DFT results

1. aluminum nitride (AlN), cobalt substitutional on aluminum, charge 0, spin 2, about Cs symmetry, nucleus: Al with 4 N at 1.89 to 1.90 Å, 3.11 Å from the atom with the most spin, mean of 2 alike: DD-PBE0 on HSE06 geometries net spin on the atom (in its Voronoi cell) 0.011 electrons
2. Mn_2 cluster on Ru(0001) fully covered with H occupying the fcc hollow sites, lowest form found, unreacted with the surface: r2SCAN+rVV10 (remark: this method missed its lab check; rests on an intact structure that is metastable against reacting with the surface) binding energy per atom against isolated adatoms (positive if bound) 0.12 eV, energy to detach one atom as an isolated adatom 0.24 eV, binding energy per atom against free atoms (positive if bound) 2.74 eV
3. the reaction Rh(acac)3* → Rh(acac)2* + acac* on Rh(111) precovered with 1.3 acac per nm², 1.57 nm² cell, acac: acetylacetonate: harmonic transition-state theory on optB88-vdW//rev-vdW-DF2 (remark: the same calculation in rev-vdW-DF2 missed its lab check on clean surfaces' barriers; DFT didn't follow the whole path; may be too fast, as any rise to the separated fragments isn't counted; further bonds break past the saddle) log10 of the forward rate constant in s⁻¹ (200 °C) -5.4, log10 of the forward rate constant in s⁻¹ (300 °C) -1.9, log10 of the forward rate constant in s⁻¹ (400 °C) 0.5
4. monoclinic hafnium dioxide, complex of interstitial oxygen and a tin substitutional on hafnium, charge -1, spin 1/2, about C1 symmetry, nucleus: Hf with 8 O at 2.06 to 2.32 Å, 2.1 Å from the atom with the most spin: PBEsol on HSE06 geometries (remark: this charge is never the stable one) net spin on the atom (in its Voronoi cell) -0.011 electrons
5. α-quartz germanium oxide [P3_121], titanium substitutional on germanium, in its lowest form at each charge: DD-r2SCAN (remark: not checked against measurements) lowest principal value of the elastic dipole (positive if it expands the crystal) (charge 0) 1.3 eV, middle principal value of the elastic dipole (positive if it expands the crystal) (charge 0) 2.4 eV, highest principal value of the elastic dipole (positive if it expands the crystal) (charge 0) 3.9 eV
6. amorphous Ga-Zn oxide (Ga:Zn = 1:1), Ga atom (bonded to 4 O at 1.79 to 1.88 Å), defect-free, quenched sample 7: r2SCAN (remark: such values missed their lab check; a learned potential made the glass) quadrupole coupling C_Q of ⁷¹Ga -18.7 MHz, field-gradient asymmetry η 0.68
7. the aqueous cleavage of the Si-Si bond of SiH2(OH)-SiH3 (a cluster model of silicon) by OH⁻ with N(CH3)4⁺, 3 further explicit waters, etchant at 1 mol/L, its parts already together, associative path: LC-ωPBE-D3(BJ)/SMD//B3LYP-D4 (remark: this method missed its lab check; the change with temperature is unreliable) log10 of the Eyring rate per bond in s⁻¹ (80 °C, 1 mol/L of preassociated etchant) 4.3
8. isolated slab with 6 metal-atom layers built from bulk P21/c Hf0.5Zr0.5O2 in the (001) orientation, Hf and Zr in alternate planes, 2×1 cell, bare, doped with 2 In for Hf and 1 O vacancy per 53 Å² cell, dopants in the outermost cation layer at the face with the lower vacuum level before doping: r2SCAN+rVV10 (remark: not checked against measurements) mean change on doping in the bond vectors of cation layer 1 (counted from the face with the higher vacuum level before doping) 0.00 Å, mean change on doping in the bond vectors of cation layer 2 (counted from the face with the higher vacuum level before doping) 0.01 Å, mean change on doping in the bond vectors of cation layer 3 (counted from the face with the higher vacuum level before doping) 0.01 Å, mean change on doping in the bond vectors of cation layer 4 (counted from the face with the higher vacuum level before doping) 0.04 Å, mean change on doping in the bond vectors of cation layer 5 (counted from the face with the higher vacuum level before doping) 0.11 Å, mean change on doping in the bond vectors of cation layer 6 (counted from the face with the higher vacuum level before doping) 0.61 Å
9. gas-phase ion-pair formation e⁻ + MgCp2(OH2) → MgCp2⁻ + H2O⁺ + e⁻: ωB97M-V//ωB97X-D3(BJ) (remark: not checked against measurements) thermochemical threshold energy at 0 K 13.15 eV
10. hafnium mononitride (HfN) [Fm-3m], Br_i migration, at rest Br takes a site of N and pushes that atom out: RPBE on rescaled r2SCAN geometries (remark: not checked against measurements; the small cell strains the interstitial, raising its energy; the small cell strains the saddle, raising its energy) migration barrier for diffusion in three dimensions (without zero-point energy) 2.34 eV, migration barrier for diffusion in three dimensions (with zero-point energy from r2SCAN) 2.33 eV
11. amorphous 1:2:1 indium-gallium-zinc oxide, Zn atom (bonded to 4 O; 3.85 Å from the defect) at an O vacancy holding one H (charge +1; as H on metal; the missing O was bonded to 2 In and 1 Ga; nearest metals Ga at 1.9 Å, In at 2.3 Å, In at 2.3 Å, Zn at 3.0 Å and In at 3.7 Å): r2SCAN (remark: not checked against measurements; a learned potential made the glass; without the cell's charged background, about 0.2 eV higher per unit of positive charge; with the core hole its sign may differ) initial-state Zn 1s binding-energy shift (relative to its element's mean in the defect-free film) -0.11 eV, initial-state Zn 1s binding-energy shift (relative to the same atom without the defect) 0.07 eV
12. an extra Ir atom in amorphous Si2N2O, charge 0, mean over cells' lowest sites: r2SCAN (remark: this method missed its lab check; a learned potential made the glass; the guest binds to a flaw of the glass in some cells) distance from Ir to its nearest atom 1.98 Å
13. MoP [P-6m2], Ta migration by the interstitial mechanism: optB86b-vdW on r2SCAN geometries (remark: not checked against measurements) migration barrier (within the (001) plane) 1.32 eV, upper bound on the migration barrier (in all three dimensions) 1.69 eV, solution energy at the highest saddle (against bulk Ta) 8.14 eV, energy of the true interstitial above the lowest form, where it takes a host atom's site 0.54 eV, migration barrier as a true interstitial, never resting on a host atom's site 0.78 eV
14. zirconium mononitride (ZrN) [Fm-3m], antimony diffusing by the vacancy mechanism, on N's site, paired with a vacancy of N: RPBE on r2SCAN geometries (remark: the same calculation in r2SCAN missed its lab check) activation energy of diffusion at a fixed vacancy concentration 2.66 eV
15. surface step N2H4* + I* → NH2NH* + HI* on an Mo(321) slab carrying 5.4 preadsorbed I atoms per nm², 1.11 nm² cell: r2SCAN+rVV10//rev-vdW-DF2 (remark: the same calculation in rev-vdW-DF2 missed its lab check on clean surfaces' barriers; the layer rearranges into a higher form than its reference, and a lower one may exist) activation barrier from the separately adsorbed reactants 1.48 eV, reverse activation barrier from the separately adsorbed products 0.32 eV
16. TiN(111) slab capped by a complete layer of NH in place of the next N plane, C atom (bonded to H, O and 2 C) of intact adsorbed AlMe2(OiPr), coverage 1.08 per nm²: r2SCAN+rVV10 (remark: an idealized termination) bond length C-H 1.10 Å, bond length C-O 1.41 Å, bond length C-C 1.52 Å, height above the adsorbate-free surface's top heavy atom 3.6 Å